Calculated properties

crystal	space group	method	result
Cu₂AgPSe₄	I4̄2m, #121	DFT-PBEsol	shear modulus (Hill average) 20.65 GPa; Young's modulus (Hill average) 56.42 GPa; elastic constant C11 92.53 GPa; elastic constant C12 64.79 GPa; elastic constant C13 60.55 GPa; elastic constant C33 79.72 GPa
In₄N₂AsSb	Pmm2, #25	PET-OMAD-S (machine-learned potential)	shear modulus (Hill average) 21.98 GPa; Young's modulus (Hill average) 60.06 GPa; Poisson's ratio (Hill average) 0.366; Vickers hardness (empirical estimate) 3.319 GPa; longitudinal speed of sound in a polycrystal 4.051 km/s; transverse speed of sound in a polycrystal 1.860 km/s